Simulation summary

r2SCAN meta-GGA run on Fe2NiGa4 (space group I4/mmm), (112) surface finished: surface energy γ = 1.63 J m⁻²
r2SCAN meta-GGA run on (01-18) Li2Sc3AsS4 surface (space group R-3m) finished: surface energy γ = 0.51 J m⁻²
r2SCAN meta-GGA run on (100) ZrO2 surface (space group I4/m) finished: surface energy γ = 0.80 J m⁻² [measured: ZrO2 (monoclinic, P21/c): mean surface energy = 1.9 J/m² (surface enthalpy, derived from calorimetric data)]
DFT (PBEsol) run on (100) CoZn surface (space group Pnma) finished: surface energy γ = 1.66 J m⁻²
r2SCAN meta-GGA run on (103) NaMn2NS surface (space group P4mm) (remark: may be polar) finished: surface energy γ = 0.67 J m⁻²
r2SCAN+rVV10 run on (211) PbCrO4 surface (space group Pnma), no spin finished: surface energy γ = 0.44 J m⁻²
r2SCAN meta-GGA run on (111) Ag2TeO3 surface (space group P2_1/c) finished: surface energy γ = 0.37 J m⁻²
r2SCAN+U run on 4H-BaMnO3 (space group P63/mmc), (10-10) surface finished: surface energy γ = 0.97 J m⁻²
r2SCAN+rVV10 run on (110) BiAl3Te3 surface (space group C222_1) finished: surface energy γ = 0.41 J m⁻²
r2SCAN meta-GGA run on V3ZnN (space group R-3m), (10-11) surface finished: surface energy γ = 1.89 J m⁻²
DFT (PBEsol) run on (001) Y7Zn2H10 surface (space group I4/mmm) finished: surface energy γ = 1.48 J m⁻²
r2SCAN meta-GGA run on Cu6GeWS8 (space group F-43m), (210) surface finished: surface energy γ = 0.53 J m⁻²